DFT results

| Crystal | System | Theory | E$_{def}$(surface) [eV] | Interaction term of the adsorption energy, with adsorbate and surface in their deformed geometries [eV] | Nonlocal dispersion component of E$_{ads}$ [eV] | ΔE$_{ZPE}$ on adsorption [eV] | Highest harmonic vibrational frequency of the adsorbate [cm-1] |
|---|---|---|---|---|---|---|---|
| atomic oxygen adsorbed on the clean (111) facet of Ir | coverage 0.98 per nm² | r2SCAN+rVV10 | 0.18 | -4.97 | -0.12 | 0.08 | 512 |